Compound; Case; Functional; Remark; Result
monolayer of MoS2, then modified (S replaced by 2 O: 2.9 per nm²); recoil ejection of SO from the surface, kick along the outward normal to the group SO as a whole, which has 2 S-O bonds to the surface and whose S lies 0.87 Å below the highest atom, 1.40 nm² cell at 0 K; RPBE on r2SCAN geometries; not checked against measurements; neutral SO removal energy at frozen geometry 2.49 eV
amorphous HfO2 with 6.7 OH per nm²; recoil ejection of OH from the surface, kick along the outward normal to the group OH as a whole, which has 2 O-Hf bonds to the surface and whose O lies 1.41 Å below the highest atom, 1.19 nm² cell at 0 K; HSE06 on r2SCAN geometries; "not checked against measurements; a learned potential made the glass"; neutral OH removal energy at frozen geometry 6.29 eV
(100) surface of MgO, initially bare, where 0.7 O per nm² are each replaced by 2 F; recoil ejection of F from the surface, kick along the outward normal to the F atom, which has 5 F-Mg bonds to the surface and lies 1.86 Å below the highest atom, 1.41 nm² cell at 0 K; PBEsol on r2SCAN geometries; not checked against measurements; E_removal (neutral F to infinite separation, unrelaxed) 7.53 eV
Br-modified Mo(110) (7.2 Br nm⁻² added to the bare surface); recoil ejection of MoBr2 from the surface, kick along the outward normal to the group MoBr2 as a whole with ligands that it shared with its neighbours, which has 10 Mo-Mo and 4 Br-Mo bonds to the surface and whose Mo lies 2.08 Å below the highest atom, 0.84 nm² cell at 0 K; PBEsol on r2SCAN geometries; the same calculation in r2SCAN missed its lab check on differences between elements' cohesive energies; neutral MoBr₂ removal energy at frozen geometry 11.02 eV
H-terminated Si₀.₅Ge₀.₅(100)-(2×1) (one H per dimer atom) after addition of 4.9 HF per nm²; recoil ejection of H from the surface, kick along the outward normal to the H atom, which has 1 H-Ge bond to the surface and lies 0.91 Å below the highest atom, 1.22 nm² cell at 0 K; HSE06 on r2SCAN geometries; not checked against measurements; E_removal (neutral H to infinite separation, unrelaxed) 3.40 eV
H/Si(110) (initially one H atop each surface Si) with 3.2 × 10¹⁴ cm⁻² of added HF; recoil ejection of SiH2F from the surface, kick along the outward normal to the group SiH2F as a whole, which has 1 Si-Si bond to the surface and whose Si lies 0.95 Å below the highest atom, 1.25 nm² cell at 0 K; r2SCAN+rVV10 on r2SCAN geometries; the same calculation in r2SCAN missed its lab check on differences between elements' cohesive energies; neutral SiH₂F removal energy at frozen geometry 3.21 eV
p(2×2)-reconstructed Ge(100) slab (initially adsorbate-free, tilted dimers) with F added at a surface density of 12.5 nm⁻²; recoil ejection of GeF from the surface, kick along the outward normal to the group GeF as a whole, which has 2 Ge-Ge and 2 Ge-F bonds to the surface and whose Ge lies 1.73 Å below the highest atom, 1.28 nm² cell at 0 K; DFT-r2SCAN; this method missed its lab check on differences between elements' cohesive energies; neutral GeF removal energy at frozen geometry 5.15 eV
bare a-InGaZnO₄ modified by 2:1 Br-for-O replacement (3.4/nm²); recoil ejection of InBr from the surface, kick along the outward normal to the group InBr as a whole, which has 3 In-O and 2 In-Br bonds to the surface and whose In lies 1.86 Å below the highest atom, 1.16 nm² cell at 0 K; RPBE on r2SCAN geometries; "not checked against measurements; a learned potential made the glass"; neutral InBr removal energy at frozen geometry 4.71 eV
clean β-Si₃N₄ (0001) surface after reconstruction; recoil ejection of Si from the surface, kick 50° from the outward normal at a random open azimuth to the Si atom, which has 3 Si-N bonds to the surface and lies 0.66 Å below the highest atom, 1.50 nm² cell at 0 K; PBEsol on r2SCAN geometries; not checked against measurements; E_removal (neutral Si to infinite separation, unrelaxed) 13.82 eV